DFT results

Compound, Symmetry, Case, Method, Remark, Result
zirconium nickel silicide (ZrNi2Si2), I4/mmm, -0.75% [001] uniaxial strain, BLYP, -, density of states N(E) averaged over approximately E_F ± 0.2 eV 0.573 states/eV per atom; strain energy per atom 0.432 meV per atom; uniaxial tensile stress (negative in compression) -1.150 GPa
TiCuAl2 intermetallic, P4/mmm, -, SCAN, -, density of states N(E) averaged over approximately E_F ± 0.2 eV 0.461 states/eV per atom; avg. Fermi velocity v_F 4.724 10⁵ m/s
V6WMo, P4/mmm, -, r²SCAN, -, density of states N(E) averaged over approximately E_F ± 0.2 eV 1.389 states/eV per atom
Sc2ZrAg3, P4/mmm, -, GGA-PBEsol, -, density of states N(E) averaged over approximately E_F ± 0.2 eV 1.036 states/eV per atom; G_Hill 26.56 GPa; E_VRH 73.26 GPa; C11 113.8 GPa; C12 95.77 GPa; C13 91.85 GPa
magnesium copper oxide (MgCuO2), Cmme, "+3% strain along [010], no Poisson relaxation", r²SCAN, -, density of states N(E) averaged over approximately E_F ± 0.2 eV 0.259 states/eV per atom; strain energy per atom 7.694 meV per atom; uniaxial tensile stress (negative in compression) 8.191 GPa
TaAu, P4/nmm, -, GGA-PBEsol, -, density of states N(E) averaged over approximately E_F ± 0.2 eV 0.984 states/eV per atom; avg. Fermi velocity v_F 2.861 10⁵ m/s; direction-averaged Drude plasma frequency 4.365 eV; free-carrier plasma energy in the ab plane 4.935 eV; free-carrier plasma energy in the c direction 2.908 eV; (ρλ)_avg over directions 9.691 10⁻¹⁶ Ω m²
Ca2Cu3Sn intermetallic, R-3m, in the Ca2Pt3Sn lattice, vdW-DF3-opt1, -, density of states N(E) averaged over approximately E_F ± 0.2 eV 0.442 states/eV per atom
TaNi2Si2, I4/mmm, -, MS-PBEl, -, density of states N(E) averaged over approximately E_F ± 0.2 eV 0.473 states/eV per atom
Hf2RhCu3 intermetallic, P4mm, -, r²SCAN, -, density of states N(E) averaged over approximately E_F ± 0.2 eV 0.455 states/eV per atom
GePdNi2Si2, P4mm, on the lattice of PtPdNi2Si2, r²SCAN, -, density of states N(E) averaged over approximately E_F ± 0.2 eV 0.405 states/eV per atom; direction-averaged Drude plasma frequency 5.389 eV; free-carrier plasma energy in the ab plane 5.250 eV; free-carrier plasma energy in the c direction 5.656 eV; (ρλ)_avg over directions 10.65 10⁻¹⁶ Ω m²; ρλ figure of merit for basal-plane transport 10.99 10⁻¹⁶ Ω m²
YScZnIn intermetallic, F-43m, -, TPSS, -, density of states N(E) averaged over approximately E_F ± 0.2 eV 0.771 states/eV per atom; avg. Fermi velocity v_F 2.861 10⁵ m/s
zirconium gold phosphide (ZrAu5P), P4/mmm, -, vdW-DF3-opt2, -, density of states N(E) averaged over approximately E_F ± 0.2 eV 0.577 states/eV per atom
bismuth aluminum oxide (Bi3AlO), Pm-3m, -, PBEsol+SOC, -, density of states N(E) averaged over approximately E_F ± 0.2 eV 0.385 states/eV per atom
tantalum vanadium nitride (Ta4VN5), P-6m2, -, r²SCAN, -, density of states N(E) averaged over approximately E_F ± 0.2 eV 0.045 states/eV per atom
W2IrPt intermetallic, P4/mmm, -, WC, -, density of states N(E) averaged over approximately E_F ± 0.2 eV 0.579 states/eV per atom; avg. Fermi velocity v_F 4.804 10⁵ m/s
Ni2CuAl3 intermetallic, Cmmm, at a pressure of 10 GPa, r2SCAN+rVV10, -, density of states N(E) averaged over approximately E_F ± 0.2 eV 0.244 states/eV per atom
PtSi4C4Sn, P3m1, (11-20) plane strained biaxially by +1%, TM, -, "density of states N(E) averaged over approximately E_F ± 0.2 eV 0.168 states/eV per atom; strain energy per atom 2.998 meV per atom; average in-plane normal stress (+ tensile, − compressive) 3.988 GPa"
chromium boride (CrB3), R-3m, in the WB3 lattice, LDA, "doubtful: the average over energy may be far from the value at the Fermi level itself, and can even change the other way", density of states N(E) averaged over approximately E_F ± 0.2 eV 0.393 states/eV per atom
FeCo2Ga, Fm-3m, +1.6% biaxial strain in the (001) plane, rSCAN, -, density of states N(E) averaged over approximately E_F ± 0.2 eV 0.430 states/eV per atom; avg. Fermi velocity v_F 4.626 10⁵ m/s; spin polarisation near the Fermi level -14.32 %; highest spin moment of any atom 2.930 μB
lanthanum gallium silicide (LaGaSi), Pmmm, -, rVV10, -, density of states N(E) averaged over approximately E_F ± 0.2 eV 0.306 states/eV per atom
vanadium ruthenium nitride (V3RuN), Pm-3m, -, GAM, -, density of states N(E) averaged over approximately E_F ± 0.2 eV 0.906 states/eV per atom
vanadium niobium carbide (VNbC), R3m, -, optB88-vdW, -, density of states N(E) averaged over approximately E_F ± 0.2 eV 0.902 states/eV per atom; avg. Fermi velocity v_F 2.599 10⁵ m/s
Mn2CoIn intermetallic, F-43m, (111) plane strained biaxially by -1.5%, HSE06, not the ground state, density of states N(E) averaged over approximately E_F ± 0.2 eV 0.527 states/eV per atom; spin polarisation near the Fermi level -58.99 %; highest spin moment of any atom 4.358 μB
NbW4 intermetallic, I4/mmm, -, GGA-PBEsol, -, density of states N(E) averaged over approximately E_F ± 0.2 eV 0.344 states/eV per atom; G_Hill 136.8 GPa; E_VRH 354.9 GPa; C11 505.7 GPa; C12 187.7 GPa; C13 186.5 GPa